Computed values

| formula | system | functional | remark | shortest bond length Si-N [Å] | longest bond length Si-N [Å] | bond length Si-O (to the adsorbate) [Å] |
|---|---|---|---|---|---|---|
| clean β-Si3N4(0001) surface | surface Si atom (bonded to 3 N, and to O of the adsorbate; 0.2 Å below the adsorbate-free surface's top heavy atom; one of 2 alike) beside reacted acetylacetone (enol) (split into C5H7O2 (on N and Si) and H (on N)), at a coverage of 0.67/nm² | r²SCAN+rVV10 | the surface is metastable, as it has a lower form; other products may be lower | 1.69 | 1.80 | 1.62 |